Calculated properties

According to PET-OMat-S (machine-learned potential), La₂Mg₁₇ in R-3m (remark: without LO-TO splitting) has a highest phonon wavenumber at q = 0 (without LO–TO splitting) of 317 1/cm.

At the PBEsol level, BaAlGe in P-6m2 shows a B0 of 48 GPa.

At the PBE+U level, Gd₂Co₃Ge₅ in Ibam shows a volume per atom of 17 A^3/atom.

According to PBEsol, TiNb₂TaSi₄ in Pmm2 has a first-shell Si bond distance (max.) of 2.953 Å.

According to LDA, Pb5C3Ge2 in Imm2 has a density of electronic states g(E) within roughly 0.2 eV on either side of the Fermi level of 0.086 states/eV per atom.

According to r²SCAN, a sheet of HfS2 has a minimum optical phonon frequency ω_min at the Γ point (imaginary modes negative) of 156.5 1/cm.

According to PBE+D3(BJ), an isolated sheet of MgZnPI (+3% in-plane uniaxial strain perpendicular to the shortest lattice vector) (remark: doubtful) has an electron affinity of 2.2 eV.

At the PBE level, MgZn₂O₃ in I-4m2 ((100) in-plane biaxial strain of +0.5%) shows a volume per atom of 13 A^3/atom.